Computed values

r-boron nitride (No. 160), under uniaxial strain of +3% in the [112̄0] direction, other dimensions fixed; r2SCAN+rVV10; strain energy 21.53 meV atom⁻¹; uniaxial stress (+ tensile, − compressive) 25.94 GPa
tetragonal V₂SiO₅ (No. 141), -3% axial strain in the [001] direction; MACE-MPA-0 (machine-learned potential); strain energy 5.090 meV atom⁻¹; uniaxial stress (+ tensile, − compressive) -4.628 GPa
monoclinic Al₄SiGe₃P₄ (No. 8), under biaxial strain of -1% in the (001) plane; MACE-MPA-0+D3(BJ) (machine-learned potential); strain energy 2.201 meV atom⁻¹; average in-plane stress (tensile positive) -1.700 GPa
triclinic AgBi₃S₆ (No. 2), -1.6% axial strain in the [010] direction; optPBE-vdW; strain energy 1.280 meV atom⁻¹; uniaxial stress (+ tensile, − compressive) -1.005 GPa
rhombohedral InScAl₃N₅ (No. 160), +2.4% axial strain in the [0001] direction; MACE-MPA-0 (machine-learned potential); strain energy 6.006 meV atom⁻¹; uniaxial stress (+ tensile, − compressive) 6.455 GPa
tetragonal yttrium oxytelluride (No. 139), under uniaxial strain of +1.6% in the [100] direction, other dimensions fixed; r2SCAN; strain energy 2.793 meV atom⁻¹; uniaxial stress (+ tensile, − compressive) 3.055 GPa
Mg3Zn2O5 (C2/m), -1.5% biaxial strain in the (010) plane; PBEsol; strain energy 4.811 meV atom⁻¹; average in-plane stress (tensile positive) -5.515 GPa
CdZnSeTe (P3m1), -3% biaxial strain in the (0001) plane; LDA; strain energy 14.55 meV atom⁻¹; average in-plane stress (tensile positive) -2.861 GPa
Li2Ba2ZrS5 (C2/m), +0.5% biaxial strain in the (001) plane; WC; strain energy 0.345 meV atom⁻¹; average in-plane stress (tensile positive) 0.490 GPa
tetragonal AcSBr (No. 129), -2.4% axial strain in the [001] direction; r2SCAN; strain energy 4.614 meV atom⁻¹; uniaxial stress (+ tensile, − compressive) -1.933 GPa
tetragonal Hg₃SeTe₂ (No. 119), -0.75% axial strain in the [100] direction; Stillinger-Weber (force field); strain energy 0.243 meV atom⁻¹; uniaxial stress (+ tensile, − compressive) -0.326 GPa
monoclinic CdHgSeTe (No. 6), +0.8% axial strain in the [001] direction; MACE-MPA-0 (machine-learned potential); strain energy 0.247 meV atom⁻¹; uniaxial stress (+ tensile, − compressive) 0.293 GPa
monoclinic Ba₂CuAgCd₂S₅ (No. 8), (001) in-plane biaxial strain of +2.25%, no out-of-plane cell relaxation; r2SCAN; strain energy 8.940 meV atom⁻¹; average in-plane stress (tensile positive) 2.546 GPa
GeSi5N8 (F-43m), +1.6% uniaxial strain along [111]; r2SCAN+D3(BJ)-ATM; strain energy 4.957 meV atom⁻¹; uniaxial stress (+ tensile, − compressive) 11.66 GPa
monoclinic In₄NSbPAs (No. 8), +0.75% axial strain in the [010] direction; HSE06; strain energy 0.397 meV atom⁻¹; uniaxial stress (+ tensile, − compressive) 0.716 GPa
orthorhombic GaAlB₂N₄ (No. 38), under biaxial strain of +1.6% in the (001) plane; PBEsol; strain energy 5.846 meV atom⁻¹; average in-plane stress (tensile positive) 7.176 GPa
tetragonal AlGe₂Sb (No. 122), under biaxial strain of +0.8% in the (001) plane; r2SCAN; strain energy 1.072 meV atom⁻¹; average in-plane stress (tensile positive) 0.805 GPa
rhombohedral MgCd₄S₂Se₃ (No. 160), -4.5% axial strain in the [0001] direction; PBEsol; strain energy 10.18 meV atom⁻¹; uniaxial stress (+ tensile, − compressive) -2.641 GPa
rhombohedral GaAlNP (No. 160), (0001) in-plane biaxial strain of +1%, no out-of-plane cell relaxation; HSE06; strain energy 2.413 meV atom⁻¹; average in-plane stress (tensile positive) 2.522 GPa
Cd3HgZn2Te6 (Cm), +2% biaxial strain in the (100) plane; Stillinger-Weber (force field); strain energy 4.943 meV atom⁻¹; average in-plane stress (tensile positive) 1.227 GPa
Al2PAs (R-3m), +0.8% biaxial strain in the (0001) plane; PET-OMat-S (machine-learned potential); strain energy 1.100 meV atom⁻¹; average in-plane stress (tensile positive) 1.250 GPa
tetragonal ordered Mg₀.₅Cd₀.₅S (No. 115), under biaxial strain of -3.6% in the (001) plane; PBEsol; strain energy 10.23 meV atom⁻¹; average in-plane stress (tensile positive) -1.972 GPa
tetragonal aluminum antimonide (No. 136), under uniaxial strain of -1.5% in the [110] direction, other dimensions fixed; LDA; strain energy 1.528 meV atom⁻¹; uniaxial stress (+ tensile, − compressive) -1.084 GPa
chalcopyrite AgAlS2 (I-42d), -1% uniaxial strain along [001]; PET-OMAD-S (machine-learned potential); strain energy 0.221 meV atom⁻¹; uniaxial stress (+ tensile, − compressive) -0.347 GPa
orthorhombic ordered Sn₀.₅Ge₀.₂Si₀.₃ (No. 44), under biaxial strain of -0.8% in the (100) plane; GFN1-xTB (tight binding); strain energy 0.832 meV atom⁻¹; average in-plane stress (tensile positive) -0.446 GPa
orthorhombic Y₂AlN₃ (No. 71), under biaxial strain of +0.8% in the (010) plane; PBEsol; strain energy 1.877 meV atom⁻¹; average in-plane stress (tensile positive) 2.945 GPa
SnSi2Ge3 (P3m1), -1.5% biaxial strain in the (0001) plane; GFN1-xTB (tight binding); strain energy 5.082 meV atom⁻¹; average in-plane stress (tensile positive) -2.152 GPa
trigonal CaSn₂ (No. 164), +3% axial strain in the [112̄0] direction; LAK; strain energy 2.337 meV atom⁻¹; uniaxial stress (+ tensile, − compressive) 0.968 GPa
monoclinic Na₂CaHfTe₄ (No. 10), under biaxial strain of -1.6% in the (001) plane; r2SCAN; strain energy 3.576 meV atom⁻¹; average in-plane stress (tensile positive) -1.194 GPa
face-centered cubic iridium, -2.25% axial strain in the [111] direction; MEAM (force field); strain energy 15.12 meV atom⁻¹; uniaxial stress (+ tensile, − compressive) -15.33 GPa
monoclinic ordered Ge₀.₆₂₅Si₀.₃₇₅ (No. 6), under biaxial strain of +2.4% in the (001) plane; GFN1-xTB (tight binding); strain energy 11.63 meV atom⁻¹; average in-plane stress (tensile positive) 3.178 GPa
orthorhombic Sr₃PdAs₄ (No. 71), (001) in-plane biaxial strain of +2.4%, no out-of-plane cell relaxation; MACE-MPA-0 (machine-learned potential); strain energy 9.197 meV atom⁻¹; average in-plane stress (tensile positive) 2.129 GPa